Simulation summary

formula	space group	case	functional	remark	result
Mg4SiGe	P4/mmm	(101) surface, 7.2 Å film	HSE03	-	ionization energy 3.5 eV
Ag	-	(0001) surface slab, ~14 Å thick, outermost Ag replaced by In	WC	-	calculated VBM–CBM gap 0.0 eV
trigonal Ga<sub>4</sub>SSe<sub>3</sub>	P3m1	neutral missing gallium atom (V<sub>Ga</sub>) (site 1 of 4), relative to the pure elements, supercell of 32 atoms	MACE-MPA-0+D3(BJ) (machine-learned potential)	-	defect formation enthalpy ΔH<sub>f</sub> 2.5 eV
1T-HfSe2	P-3m1	-	LDA	doubtful: it includes the strain energy of another functional's geometry	formation enthalpy -1.3 eV atom⁻¹